Computed values

| Crystal | Case | Method | Remark | Result |
|---|---|---|---|---|
| zinc-blende ZnS(110) with as many H$_{2}$S as top-layer Zn, one in three dissociated to SH and H | surface S atom (bonded to H and Zn; accepting an H bond from O, donating an H bond to S; 0.1 Å above the adsorbate-free surface's top heavy atom) beside reacted O3 (split into HO2 (with H from the slab, on S) and HOS (with SH from the slab, on Zn)), at a coverage of 0.82/nm² | r²SCAN ΔSCF on r²SCAN+rVV10 geometries | its lab check passed, but had no case like this; the surface is metastable, as it has a lower form; other products may be lower | core-level S 2p3/2 binding energy (from the vacuum level of the adsorbate-free surface, calibrated to one measured line) 166.40 eV; core-level S 2p3/2 binding-energy shift (relative to the substrate's own line) 0.03 eV; initial-state part of the S 2p3/2 shift (relative to the substrate's own line) -0.76 eV; final-state (screening) part of the S 2p3/2 shift (relative to the substrate's own line) 0.79 eV |
| am-HfO$_{2}$ with a surface OH concentration of 6.7 per nm² | S atom (bonded to 2 O, and to O of the surface) of intact adsorbed SO2, at a coverage of 0.84/nm² | r²SCAN ΔSCF on r²SCAN+rVV10 geometries | its lab check passed, but had no case like this; one small patch, and a learned potential made the glass | core-level S 2p3/2 binding energy (from the vacuum level of the adsorbate-free surface, calibrated to one measured line) 171.21 eV |